Calculated properties

Formula	Space group	Case	Method	E_vac − EF [eV]
Pd16B3	C2/c	(310) surface	DFT (r2SCAN)	4.7
(100) ZrCu4Ag surface	F-43m	-	DFT (PBEsol)	4.6
Ti2GaSi3	Amm2	(110) surface	DFT (r2SCAN)	4.2
(010) FeCo6Ga3 surface	P2_1/m	-	DFT (r2SCAN)	4.7